According to revPBE0, triclinic Cs2 H2 S1 Se1 in P-1 has a strong-absorption onset (α = 10 μm⁻¹) of 5.454 eV, a power reflection coefficient at 589 nm of 6.425 %, a RI at 589 nm of 1.679, an extinction coefficient k at 589 nm of 0.000, a RI at 193 nm of 2.006 and an extinction coefficient k at 193 nm of 0.420.
At the vdW-DF3-opt1 level, hexagonal Li1 S1 in P63/mmc ((0001) in-plane biaxial strain of +4.5%) shows a CBM effective mass of 0.64 m_0.
At the HSE06+D3(BJ) level, monoclinic C12H8AgN5O3 in C2 (remark: doubtful) shows a CBM effective mass of 2.38 m_0.
According to DFT (PBEsol), tetragonal Cu2 Mn1 Sn1 in I4/mmm (remark: not the ground state) has an electronic DOS in a window of about ±0.4 eV centered on the Fermi energy of 0.469 states/eV per atom, a maximum atom-resolved spin moment of 3.358 Bohr magnetons, a MAE per atom (> 0 for easy axis) of 0.056 meV per atom, a magnetocrystalline anisotropy constant K (K > 0 for an easy axis) of 0.625 MJ/m³ and an element-resolved orbital moment for the most magnetic element of 0.025 Bohr magnetons. Experimentally, Cu2 Mn1 Sn1 (Heusler, Fm-3m) has an ordered moment of 4.1 μB (for Mn).
At the HSEsol level, WTeO6 in P-3 shows a computed band gap of 2.91 eV.
At the HSE06 hybrid DFT level, trigonal Mg3 Nb6 O11 in P-3m1 ((0001) in-plane biaxial strain of -2.25%) shows a computed minimum direct band gap of 1.677 eV, an E(ε) − E(0) of 15.59 meV per atom and a mean in-plane normal stress in the tension-positive convention of -9.346 GPa.
At the r2SCAN meta-GGA level, rhombohedral F12 Mn1 Sn1 Tl4 in R-3m ((0001) in-plane biaxial strain of +0.5%) shows a magnetic moment per atom of 0.17 Bohr magnetons per atom.
At the HSE06 hybrid DFT level, Y2C3N6 in C2/m shows a computed minimum direct band gap of 3.818 eV.
At the PET-OMat-S (machine-learned potential) level, MoP2 in C2/m (-1.2% uniaxial strain along [001]) shows an E(ε) − E(0) of 1.679 meV per atom and an applied uniaxial stress (σ > 0 for tension) of -2.861 GPa.
At the SevenNet-l3i5 (machine-learned potential) level, orthorhombic Bi2 N2 O1 S1 Th4 in C222 ((100) in-plane biaxial strain of +0.5%) shows an atomic volume of 23.4 A^3/atom.
At the MACE-MPA-0 (machine-learned potential) level, SrGe2Sb2 in R-3m shows a C11 of 58.36 GPa, a C12 of 24.95 GPa, a C13 of 23.62 GPa, a C33 of 58.11 GPa and a C44 of -10.70 GPa.
At the DFT (PBEsol) level, tetragonal Cd1 Ni1 Sc2 in P4/mmm shows an electronic DOS in a window of about ±0.2 eV centered on the Fermi energy of 0.716 states/eV per atom and an average vF of 4.233 10⁵ m/s.
At the DFT-LDA level, InAl3S4 in P63mc (+2% biaxial strain in the (0001) plane) shows a computed band gap of 1.22 eV.
According to MACE-MPA-0 (machine-learned potential), Pd5NiGe4 in Pm (+0.75% uniaxial strain along [100]) has an E(ε) − E(0) of 0.075 meV per atom and an applied uniaxial stress (σ > 0 for tension) of 0.209 GPa.
According to DFT (PBEsol), HfB12 in Fm-3m has an atomic volume of 7.6 A^3/atom.
At the HSE06 hybrid DFT level, tetragonal Co7 Fe2 Mn5 in P4/mmm (remark: doubtful: the cell isn't fully relaxed) shows a computed band gap of 0.00 eV.
At the MACE-MPA-0 (machine-learned potential) level, rhombohedral Ba3 S4 Zn1 in R-3c shows an atomic volume of 29.9 A^3/atom.
At the PBEsol+DMFT level, monoclinic Mg4 Ni1 Pt1 S8 in C2/m (under uniaxial strain of +1.6% in the [100] direction) shows a maximum PM-phase persistent d-shell moment of 0.166 Bohr magnetons, a largest instantaneous d-shell magnetic moment of 1.136 Bohr magnetons and an effective mass enhancement of 1.111.
At the DFT-LDA level, monoclinic Au3 Ga1 Mn1 in P21/m (NSP calculation) (remark: doubtful: it includes the strain energy of another functional's geometry) shows an energy difference ΔE with respect to the ferromagnetically initialised state of 1328 meV per Mn atom.
According to HSE06 hybrid DFT, orthorhombic Al6 Ni1 Ru3 in Amm2 (remark: doubtful: it includes the strain energy of another functional's geometry) has a formation energy of -0.80 eV per atom.
At the DFT (PBEsol) level, tetragonal Ag3 Co3 Cu1 Pt1 in P-4m2 shows an electronic DOS in a window of about ±0.2 eV centered on the Fermi energy of 1.120 states/eV per atom, a spin polarization P close to the Fermi level of -74.13 %, a maximum atom-resolved spin moment of 1.758 Bohr magnetons, a MAE per atom (> 0 for easy axis) of -0.142 meV per atom, a magnetocrystalline anisotropy constant K (K > 0 for an easy axis) of -1.681 MJ/m³ and an element-resolved orbital moment for the most magnetic element of 0.102 Bohr magnetons.
According to r2SCAN meta-GGA, monoclinic Cd2 Mg3 O8 Zn3 in Cm (P = 3 GPa) has a CBM effective mass of 0.28 m_0.
At the r2SCAN meta-GGA level, tetragonal Co3 Ni2 in P4/mmm shows a magnetic moment per atom of 1.37 Bohr magnetons per atom. Measurements on Co0.6Ni0.4 (alloy, Fm-3m) find a saturation moment per atom of 1.33 μB.
At the DFT (PBEsol) level, monoclinic Fe1 Pd8 Pt3 in P2/m (in the unit cell of FePt3Ni8) shows a magnetic moment per atom of 0.37 Bohr magnetons per atom.
At the DFT (PBEsol) level, cubic Co1 Cu1 Ir1 Ta1 in F-43m shows an atomic volume of 13.4 A^3/atom.
According to PET-OMAD-S (machine-learned potential), orthorhombic Ta1 W3 in Immm (+3% (100) biaxial strain, out-of-plane dimension fixed) has an E(ε) − E(0) of 50.69 meV per atom and a mean in-plane normal stress in the tension-positive convention of 15.93 GPa.
According to DFT (PBEsol), cubic Cu1 Ni3 O1 in Pm-3m has a length of lattice vector a of 3.723 Å, a ρ of 8.229 g/cm3 and an average distance from each atom to its closest neighbor of 2.015 Å.
According to SCAN+rVV10, Ga3AlPAs3 in P3m1 has a CBM effective mass of 0.12 m_0.
According to LDA (VWN), cubic Co4 Mn1 Ti1 in F-43m ((001) in-plane biaxial strain of +3%) has an electronic DOS in a window of about ±0.2 eV centered on the Fermi energy of 1.226 states/eV per atom, a spin polarization P close to the Fermi level of -42.29 % and a maximum atom-resolved spin moment of 3.332 Bohr magnetons.
According to DFT (PBEsol), triclinic As2 B1 Ga3 P1 Sb1 in P1 has a computed minimum direct band gap of 0.407 eV.
At the r2SCAN meta-GGA level, triclinic Ga2 Mn1 S2 Se2 in P1 shows a directionally averaged hole effective mass (harmonic mean) of 0.495 m_0, a Hill shear modulus of 22.73 GPa, an E_Hill of 57.73 GPa, a maximum atom-resolved spin moment of 4.364 Bohr magnetons, a Hill-averaged Poisson ratio of 0.270 and a longitudinal sound velocity vl (polycrystalline) of 4.145 km/s.
At the DFT-LDA level, rhombohedral B1 In1 Sb2 in R3m shows a formation energy of 0.44 eV per atom.